Simulation summary

With r2SCAN+rVV10, we obtain for an O atom (in C5H5MgO3; bonded to 2 O) of the adsorbed product of the step O-Mg(C5H5)* + O3 → O-Mg(C5H5O3)* (earlier: MgCp2 binds at O-H and loses Cp as CpH) on α-cristobalite SiO2(101) with 4.9 Q³ silanols/nm² (surface coverage 0.61 nm⁻²) (remark: the product may have lower forms) a shortest O–O bond length of 1.42 angstrom, a largest bonded O–O distance of 1.48 angstrom and a height above the topmost non-hydrogen atom of the adsorbate-free surface of 2.6 angstrom.